Formula & Method & Minimum atom–atom distance between film and substrate [Å] & Interface dipole potential step ΔV [eV] \\
\hline
cubic RhSi (110)/orthorhombic LaLuO$_3$ (001) stack, fit 2 & r²SCAN+rVV10 & 1.67 & 2.56 \\
orthorhombic PtSi (011)/trigonal BaZnO$_2$ (0001) stack, fit 2 & r²SCAN+rVV10 & 1.64 & 2.39 \\
face-centered cubic Al (111)/hexagonal SrIn$_2$P$_2$ (0001) stack & r²SCAN+rVV10 & 2.72 & -0.426 \\
cubic VN (100)/cubic ScN (100) stack & r²SCAN+rVV10 & 2.30 & 0.445 \\
orthorhombic PtGe$_2$ (110)/cubic BAs (110) stack & r²SCAN+rVV10 & 2.07 & -0.705 \\
orthorhombic AuSn$_4$ (001)/triclinic In$_4$Sn$_3$O$_{12}$ (001) stack & r²SCAN+rVV10 & 2.04 & -0.816 \\
trigonal NiTe$_2$ (0001)/tetragonal Bi$_2$OS$_2$ (001) stack & r²SCAN+rVV10 & 3.59 & 0.0749 \\
face-centered cubic Al (111)/rhombohedral BaGeF$_6$ (11$\bar{2}$0) stack & r²SCAN+rVV10 & 2.80 & 0.122 \\